Simulation summary

r²SCAN+rVV10//rev-vdW-DF2 run on CH3CH(CH3)OH* → CH3CH(CH2)OH* + H* on ethylbenzene-precovered Ru(0001) (1.3 molecules/nm²), 1.59 nm² cell, PhEt: ethylbenzene (remark: the same calculation in rev-vdW-DF2 missed its lab check on clean surfaces' barriers; the clean surface's cell may differ in width) finished: transition-state destabilization relative to the clean surface, both energies referenced to the gas (positive = less stable) = 0.29 eV
r²SCAN molecular dynamics run on rearranged form of bare β-Si3N4(0001), one impact of a neutral 15 eV Ar atom, incident along the normal, on a line that passes 1.78 Å from N 0.8 Å below the top and 0.46 Å from Si 1.9 Å below the top, slab at 0 K, depths below the host's highest atom, negative above it (remark: one trajectory, not a mean) finished: total kinetic energy of the slab atoms after 177.8 fs = 3.07 eV
DFT-PBEsol run on perovskite SrHfO3 supercell of 8 formula units with 1 Hf replaced by Zn and another 2 by Ta, space group P-1, lowest-energy configuration sampled, fully relaxed at zero pressure (remark: not checked against measurements) finished: lowest Γ-point optical phonon frequency (40-atom cell, no LO-TO splitting) = 62 1/cm, ω_max(Γ) (optical modes, 40-atom cell, no LO-TO splitting) = 827 1/cm
r²SCAN on r²SCAN+rVV10 geometries run on bare (10-10) face of AlN, surface Al atom (bonded to 3 N, and to O of the adsorbate; level with the adsorbate-free surface's top heavy atom; Al-N 1.83 to 1.94 Å, Al-adsorbate O 1.90 Å) beside intact adsorbed CoCp(CO)2, adsorbed at an areal density of 1.08/nm² finished: Bader atomic charge q(Al) in the electronic ground state = 2.41 e, net Bader charge of the core-ionized aluminum atom, core-hole charge included = 2.66 e
r²SCAN ΔSCF on HSE06 geometries run on Al2O3 film on the Al0.25Ga0.75N(0001) substrate, N atom (bonded to 1 H at 1.01 Å, 1 Al at 1.90 Å and 2 Ga at 1.97 Å; bonded to the added H; 6.4 Å into the Al0.25Ga0.75N from the interface at the N face (000-1) of Al0.25Ga0.75N) at interstitial H (charge +1; 5.4 Å into the Al0.25Ga0.75N from the interface at the N face (000-1) of Al0.25Ga0.75N) in a stack (remark: atoms' shifts narrowly missed their lab check; one small model of the interface; the glass has partly ordered) finished: N 1s CLS vs. the same atom with the defect absent = 1.37 eV
r²SCAN+rVV10//rev-vdW-DF2 run on the reaction Hf(CH3O)(MeCp)2(NH)* → Hf(CH3O)(MeCp)2N* + H* on Hf/N-terminated HfN(100) (remark: the same calculation in rev-vdW-DF2 missed its lab check) finished: activation energy from the adsorbed reactant = 1.50 eV
HSE06 (relaxed in HSE06) run on Cl-for-O substitution in amorphous Ga-Zn oxide with 5 Ga to every 1 Zn, EF − E_CBM = 0, vs. ½Cl2 and ½O2 (remark: a learned potential made the glass; not checked against measurements) finished: SD of E_form over sites (charge state +1) = 0.58 eV, SD of E_form over sites (charge state -1) = 0.81 eV
hybrid DFT (HSE06) run on C at an interstitial site near the interface between (1-100)-oriented 4H-SiC and its SiO2 overlayer, 0.9 Å into the 4H-SiC from interface 1, bonded to 3 C at charge +2, bonded to 3 C + 1 Si at charge -2 (remark: one site in one model; includes a wider rearrangement of the stack; the defect moves or rebonds away from this site; this method missed its lab check) finished: position of the +2/+1 charge transition level relative to the valence-band maximum of 4H-SiC = 0.54 eV, +2/+1 charge-transition level with respect to the 4H-SiC CBM, positive below it = 2.59 eV, (+2/+1) charge transition level above the a-SiO2 VBM = 2.69 eV, trap level (+2/+1) below EC of a-SiO2 = 4.78 eV, position of the +1/0 charge transition level relative to the valence-band maximum of 4H-SiC = 1.58 eV, +1/0 charge-transition level with respect to the 4H-SiC CBM, positive below it = 1.55 eV
DFT (r2SCAN) run on tetragonal TiAl (space group #123), suspended (111)-oriented film, 2.31 nm in thickness,, Miller indices of the four-atom cell, 10-layer slab, 300 K, transport along [1-10], atomic-sphere projection (remark: a lower magnetic state may have been missed; magnetic here, unlike the bulk, perhaps spuriously; functionals differ widely on its moments) finished: layer-resolved ballistic conductance fraction (layer 1 from the top, mixed Al–Ti plane) = 7.2 %, layer-resolved ballistic conductance fraction (layer 2 from the top, mixed Al–Ti plane) = 10.1 %, layer-resolved ballistic conductance fraction (layer 3 from the top, mixed Al–Ti plane) = 10.4 %, layer-resolved ballistic conductance fraction (layer 4 from the top, mixed Al–Ti plane) = 11.0 %, layer-resolved ballistic conductance fraction (layer 5 from the top, mixed Al–Ti plane) = 11.4 %
DLPNO-CCSD(T)/CBS//B3LYP-D4 plus ωB97M-V/SMD solvation run on the aqueous oxidation of the Si-Si bond of SiH2(SiH3)-SiH3 (a cluster model of silicon) by H2O2, 1 further explicit water, etchant at 1 mol/L, multistep oxidation (remark: this method missed its lab check) finished: ΔG‡ at 25 °C (maximum rise in G from the reactants or any prior minimum) = 149.1 kJ/mol, base-10 logarithm of the per-bond Eyring rate in s⁻¹ at 25 °C and an etchant concentration of 1 mol L⁻¹ = -13.3
PBEsol on HSE06 geometries run on alpha-Al2O3 (space group R-3c), Ge on Al's site next to La on Al's site, charge +2, spin 1/2, about C1 symmetry, nucleus: Ge with 6 O at 1.87 to 1.94 Å, part of the defect, 5.34 Å from the atom with the most spin finished: nuclear quadrupole coupling constant CQ of ⁷³Ge = -4.13 MHz, Voronoi spin population of the atom = 0.000 electrons
rev-vdW-DF2 run on AlH3I adsorbate on Al/Cu-terminated η2-CuAl(001) slab (axes b < c < a) finished: net Bader charge of the adsorbate = -1.18 e, work function change upon adsorption at one adsorbate per 1.23 nm² = 0.72 eV, harmonic ν_max of the adsorbate = 1538 1/cm
r²SCAN+rVV10 run on LaCl3(10-10), top La atom (originally bonded to 8 Cl) carrying 1 dmpe (dmpe = 1,2-bis(dimethylphosphino)ethane), 1.96 nm² cell finished: atomic charge of La from Bader analysis = 2.10 e, total net charge on the ligands (Bader) = 0.23 e, outward shift of the La atom = 0.15 Å, shortest bond length between the La atom and the surface = 2.90 Å, residual coordination number of the La atom to the surface = 8
binary-encounter-Bethe (BEB) theory on G0W0 levels//ωB97X-D3(BJ) run on gaseous SnPhCl3, name: trichloro(phenyl)tin (remark: not checked against measurements) finished: energy of the electron-impact ionisation cross-section maximum = 69 eV
DFT (r2SCAN) run on HfO2/GaAs(110) with Ga_As near the interface, IF 1, upper (110) GaAs face against HfO2, depth 7.3 Å in GaAs, NN: 4 Ga (remark: one site in one model; one charge is only metastable; the same calculation in HSE06 missed its lab check) finished: (+2/+1) charge transition level above the VBM of GaAs = -0.66 eV, (+1/0) charge transition level above the VBM of GaAs = -0.13 eV
BEEF-vdW on rescaled rev-vdW-DF2 geometries run on a layer of atomic F on the Si-terminated hexagonal MoSi2(10-11) surface, 9.8 F atoms/nm² (remark: the same calculation in rev-vdW-DF2 missed its lab check on pure metals; metastable, as a structure with a displaced host atom lies lower) finished: mean adsorption energy per adsorbed F atom with respect to gaseous HF minus 0.5 H2, negative = exothermic = -1.17 eV